anisotropic Eliashberg theory in r²SCAN gives Ti3Ru2RhSiP2 (No. 38) (spin-orbit: if heavy) an anisotropic Migdal–Eliashberg critical temperature T_c (r²SCAN, SOC-corrected where applicable) of 4.5 K.
anisotropic Eliashberg theory in r²SCAN predicts that Mg3B2O2 (No. 166) (spin-orbit: if heavy) has an anisotropic Migdal–Eliashberg critical temperature T_c (r²SCAN, SOC-corrected where applicable) of 29.8 K.
anisotropic Eliashberg theory in r²SCAN predicts that cobalt rhodium silicide (CoRhSi4) (No. 141) (spin-orbit: if heavy) has an anisotropic Migdal–Eliashberg critical temperature T_c (r²SCAN, SOC-corrected where applicable) of 2.8 K.
anisotropic Eliashberg theory in r²SCAN gives Ni2ZnIn (Fm-3m) (spin-orbit: if heavy) an anisotropic Migdal–Eliashberg critical temperature T_c (r²SCAN, SOC-corrected where applicable) of 0.3 K.
anisotropic Eliashberg theory in r²SCAN predicts that intermetallic LiCu (No. 166) (spin-orbit: if heavy) has an anisotropic Migdal–Eliashberg critical temperature T_c (r²SCAN, SOC-corrected where applicable) of 0.4 K.
anisotropic Eliashberg theory in r²SCAN gives intermetallic YTcRu (No. 63) an anisotropic Migdal–Eliashberg critical temperature T_c (r²SCAN, SOC-corrected where applicable) of 2.2 K.
anisotropic Eliashberg theory in r²SCAN predicts that Ti2MoZn (P4/mmm) (spin-orbit: if heavy) has an anisotropic Migdal–Eliashberg critical temperature T_c (r²SCAN, SOC-corrected where applicable) of 3.7 K.
anisotropic Eliashberg theory in r²SCAN gives indium titanium nitride (In2Ti9N8) (No. 164) (spin-orbit: if heavy) an anisotropic Migdal–Eliashberg critical temperature T_c (r²SCAN, SOC-corrected where applicable) of 8.6 K.
anisotropic Eliashberg theory in r²SCAN gives Y6Al2CH (No. 225) (spin-orbit: if heavy) an anisotropic Migdal–Eliashberg critical temperature T_c (r²SCAN, SOC-corrected where applicable) of 0.0 K.
anisotropic Eliashberg theory in r²SCAN gives NbSi2P4 (No. 160) (spin-orbit: if heavy) an anisotropic Migdal–Eliashberg critical temperature T_c (r²SCAN, SOC-corrected where applicable) of 13.5 K.
anisotropic Eliashberg theory in r²SCAN gives aluminum boride (Al7B18) (No. 166) (spin-orbit: if heavy) an anisotropic Migdal–Eliashberg critical temperature T_c (r²SCAN, SOC-corrected where applicable) of 3.6 K.
anisotropic Eliashberg theory in r²SCAN predicts that indium titanium nitride (InTi3N2) (No. 194) has an anisotropic Migdal–Eliashberg critical temperature T_c (r²SCAN, SOC-corrected where applicable) of 8.2 K.
anisotropic Eliashberg theory in r²SCAN gives LiPd2Si (Fm-3m) (spin-orbit: if heavy) an anisotropic Migdal–Eliashberg critical temperature T_c (r²SCAN, SOC-corrected where applicable) of 1.2 K.
anisotropic Eliashberg theory in r²SCAN gives scandium silicide (Sc2Si3) (No. 43) an anisotropic Migdal–Eliashberg critical temperature T_c (r²SCAN, SOC-corrected where applicable) of 0.2 K.
anisotropic Eliashberg theory in r²SCAN predicts that intermetallic Zr3Zn (No. 129) (spin-orbit: if heavy) has an anisotropic Migdal–Eliashberg critical temperature T_c (r²SCAN, SOC-corrected where applicable) of 4.6 K.
anisotropic Eliashberg theory in r²SCAN predicts that rocksalt scandium monosulphide (spin-orbit: if heavy) has an anisotropic Migdal–Eliashberg critical temperature T_c (r²SCAN, SOC-corrected where applicable) of 8.8 K.